First-principles data

CoCu2In3 (P-3m1, trigonal) by MS1 (remark: doubtful: it includes the strain energy of another functional's geometry) → energy of formation 0.13 eV/atom
Ru2Co3Ga (Cmmm, orthorhombic) by PET-OMat-S (machine-learned potential) → energy of formation 0.08 eV/atom
SrCaFeN2 (C2/m) by GGA-PBEsol (remark: not the ground state) → energy of formation -0.75 eV/atom
In3CdBi (P2_1/m, monoclinic) by GGA-PBEsol → energy of formation 0.03 eV/atom
Hf3Si5C8 (P3m1, trigonal) by HSE (remark: doubtful: it includes the strain energy of another functional's geometry) → energy of formation -0.10 eV/atom
ordered CdS0.25Se0.5Te0.25 (P-4m2, tetragonal) by MACE-MPA-0+D3(BJ) (machine-learned potential) → energy of formation -0.54 eV/atom
MnNbO3 (R-3c, rhombohedral) by DFT-LDA (remark: doubtful: it includes the strain energy of another functional's geometry) → energy of formation -2.21 eV/atom
YNi3B2 (P6/mmm) by GGA-PBEsol → energy of formation -0.50 eV/atom